DFT results

- Pt3CTe in P2/m: r2SCAN+rVV10 calculated electronic band gap 0.00 eV
- Ag3HSe2O8 in P1: r2SCAN calculated electronic band gap 1.28 eV
- Au2Bi2YEuCeSrO12 in P1: r2SCAN calculated electronic band gap 0.17 eV
- ScNaGeS4 in Pnma: HSE06 calculated electronic band gap 2.52 eV
- TiCo5Bi in Pmmn: r2SCAN calculated electronic band gap 0.00 eV
- Fe2Zn3GeS8 in P-42_1c: HSE06 calculated electronic band gap 2.15 eV
- Cu2SeO6 in P-1: r2SCAN+rVV10 calculated electronic band gap 0.85 eV
- AlIrFe in C2/m: r2SCAN+rVV10 calculated electronic band gap 0.00 eV
- Sr4Sb2O9 in P21/c, start: r²SCAN: GW (G0W0 from r2SCAN) calculated electronic band gap 3.91 eV
- D019 GaFe3 in P6_3/mmc: r2SCAN calculated electronic band gap 0.00 eV
- Al2CaSe4 in R-3m: r2SCAN calculated electronic band gap 1.31 eV
- In3P2 in P-4m2: r2SCAN+rVV10 calculated electronic band gap 0.00 eV